| crystal | symmetry | system | theory | remark | result |
|---|---|---|---|---|---|
| an adatom of Mo on free-standing monolayer MoS2 (2H) under 2% biaxial compression | - | - | DFT-HSE06 | a charge is only barely stable | most stable charge with Fermi level in mid gap 1 e; highest stable charge 1 e; lowest stable charge -1 e |
| CdTe | F-43m | O_Te at the perfect screw dislocation, Burgers vector 1/2⟨110⟩, line along ⟨110⟩, core structure: shuffle set, in the middle of a six-membered ring, one defect per 18.5 Å of line | HSE06 on r2SCAN geometries | the same calculation in r2SCAN missed its lab check in Si | binding energy to the dislocation (positive if they attract, Fermi level 0.12 eV above the valence band) 1.14 eV; binding energy to the dislocation (positive if they attract, Fermi level 1.41 eV above the valence band) 0.76 eV |
| isolated V⁰–Pb⁰ atom pair | - | lowest electronic state found, relative to the separated-atom limit | scalar-relativistic ωB97M-V | not checked against measurements; lacks spin-orbit coupling, which matters here | interaction energy (1 Å apart) 190.4 eV; interaction energy (1.1 Å apart) 127.2 eV; interaction energy (1.2 Å apart) 85.74 eV; interaction energy (1.3 Å apart) 57.55 eV; interaction energy (1.4 Å apart) 38.19 eV; interaction energy (1.5 Å apart) 25.30 eV |
| H_i defect in amorphous In-Ga-Zn oxide, cation ratio In:Ga:Zn = 4:2:3 | - | mean over 8 sites with 2 In around the site, Fermi level at the conduction band minimum, against ½H2 | DFT-HSE06 | a learned potential made the glass; not checked against measurements | formation energy (charge -1, counting only the hydride at -1) 1.17 eV |
| wurtzite ZnO | P63mc | interstitial N, net spin 1 μB at charge +2 and 2 μB at charge +1, in a metastable form at charge +2 | DD-r2SCAN | one charge is never the lowest (negative U); such barriers missed their lab check, and real ones can be far lower | classical capture barrier from the configuration-coordinate curves (hole capture at charge +1) 0.20 eV |
| the product complex of the gas-phase silylation MoCp(CO)2(NO) + SiH4 → Mo(SiH3)(CO)2(NO) + CpH | - | singlet | PBE0-D3(BJ)//ωB97X-D3(BJ) | not checked against measurements | enthalpy at 298 K relative to the separated reactants 100.0 kJ/mol |
| amorphous In-Ga-Zn oxide (In:Ga:Zn = 1:3:6) | - | Zn atom (bonded to 4 O at 1.97 to 2.04 Å), defect-free, quenched sample 3 | HSE06 on r2SCAN geometries | such values missed their lab check; a learned potential made the glass | quadrupole coupling C_Q of ⁶⁷Zn 18.4 MHz |
| the gas-phase ion-pair formation e⁻ + AsI → As⁺ + I⁻ + e⁻ | - | - | B2GP-PLYP-D3(BJ)//ωB97X-D3(BJ) | not checked against measurements; an atom's spin-orbit lowering may be too small | thermochemical threshold energy at 0 K 8.83 eV |
| NbC | Fm-3m | interstitial Ru diffusion | RPBE on r2SCAN geometries | not checked against measurements; the ideal crystal is unstable in this method | migration barrier (in all three dimensions) 1.07 eV; solution energy at the highest saddle (against bulk Ru) 8.58 eV |
| o-ZrO₂ (Pca2₁, polar) | - | (001) layer biaxially strained by -1% | r2SCAN+rVV10 | not checked against measurements | lattice constant a 5.218 Å; lattice constant b 5.010 Å; lattice constant c 5.116 Å |
| tetragonal rutile SnO₂ | - | substitutional Zr on the Sn site, neutral defect, directionally averaged | PBEsol (partly with r2SCAN force constants) + T-matrix and Boltzmann transport | the same calculation in r2SCAN missed its lab check | lattice thermal conductivity at 300 K (1e17 defects/cm³) 38.4 W/(m K); lattice thermal conductivity at 300 K (1e18 defects/cm³) 38.3 W/(m K); lattice thermal conductivity at 300 K (1e19 defects/cm³) 38.0 W/(m K); lattice thermal conductivity at 300 K (1e20 defects/cm³) 35.5 W/(m K); lattice thermal conductivity at 300 K (1e21 defects/cm³) 26.1 W/(m K) |
| clean MgO(100) | - | C atom (bonded to 3 H and C) of intact adsorbed EtOH, surface coverage 0.71 nm⁻² | PBEsol ΔSCF on r2SCAN+rVV10 geometries | - | core-level C 1s binding energy (from the vacuum level of the adsorbate-free surface, calibrated to one measured line) 289.92 eV |